Crystal & Space group & Case & Functional & Conduction band minimum below the vacuum level [eV] \\
\hline
TiSnO4(110) slab & Cmmm, no. 65 & outermost layer O, subsurface Sn, from the bulk band edges & DFT-HSE06 & 5.86 \\